r2SCAN predicts that the Al-rich planar antiphase boundary with habit plane (1 0 0) and shift vector 1/2[1 -1 1] in OsAl with the CsCl structure has a radius of the largest interstitial hole, to the nearest nucleus of 1.70 Å.

r2SCAN gives the Σ41 (910)[001] symmetric tilt grain boundary in bcc Mo (remark: may depend on the cell's size) a radius of the largest interstitial hole, to the nearest nucleus of 2.33 Å.

r2SCAN predicts that the Σ43 (335)[1-10] symmetric tilt grain boundary in diamond-cubic C has a radius of the largest interstitial hole, to the nearest nucleus of 1.87 Å.

r2SCAN predicts that the Σ19 (32-50)[0001] symmetric tilt grain boundary in hcp Hf (remark: may depend on the cell's size) has a radius of the largest interstitial hole, to the nearest nucleus of 2.27 Å.

r2SCAN predicts that the fault with a displacement of approximately [0.59 -0.59 0.59] that started as the 1/2[1 -1 1] antiphase boundary on the (1 2 1) plane of CsCl-type RuAl (remark: it slid to another displacement vector as it relaxed) has a radius of the largest interstitial hole, to the nearest nucleus of 1.77 Å.

r2SCAN gives the (701) symmetric tilt boundary about the [010] axis in β-phase Sn (remark: r2SCAN puts another bulk phase lower; may depend on the cell's size; the boundary is a wide layer) a radius of the largest interstitial hole, to the nearest nucleus of 2.53 Å.

r2SCAN predicts that the asymmetric 27.8° grain boundary (2 -8 7)/(-10 4 1) (Σ13) in L12 Al3Li has a radius of the largest interstitial hole, to the nearest nucleus of 2.26 Å.

r2SCAN predicts that the (130) TB in C54 TiSi2 (a, b, c in order of increasing length) has a radius of the largest interstitial hole, to the nearest nucleus of 1.82 Å.

r2SCAN gives the asymmetric Σ3 (55-1)/(117) tilt boundary about [1-10] in rock-salt-structured TiC a radius of the largest interstitial hole, to the nearest nucleus of 2.06 Å.

r2SCAN predicts that the Σ17 (410)[001] symmetric tilt grain boundary in CsCl-type RhAl has a radius of the largest interstitial hole, to the nearest nucleus of 2.30 Å.

r2SCAN predicts that the Σ39 (752)[-111] symmetric tilt grain boundary in CsCl-type IrAl has a radius of the largest interstitial hole, to the nearest nucleus of 2.10 Å.

r2SCAN predicts that the asymmetric 33.6° grain boundary (-2 -13 5)/(-3 -3 2) (Σ33) in CsCl-type ScAl (remark: a lower structure may exist; may depend on the cell's size) has a radius of the largest interstitial hole, to the nearest nucleus of 2.18 Å.

r2SCAN predicts that the Σ3 [1-10] (55-7)/(-1-13) asymmetrical tilt grain boundary in diamond-structure germanium (remark: a lower structure may exist; may depend on the cell's size) has a radius of the largest interstitial hole, to the nearest nucleus of 3.06 Å.

r2SCAN gives the Σ17(410)[001] STGB in rocksalt ZrN a radius of the largest interstitial hole, to the nearest nucleus of 2.90 Å.

r2SCAN predicts that the Σ3 [1-10] (77-2)_1/(1 1 10)_2 asymmetric tilt boundary in a bcc W bicrystal has a radius of the largest interstitial hole, to the nearest nucleus of 2.16 Å.

r2SCAN gives the asymmetric 68° grain boundary (6 1 -13)/(-6 5 -7) in D022 Al3Ti a radius of the largest interstitial hole, to the nearest nucleus of 2.20 Å.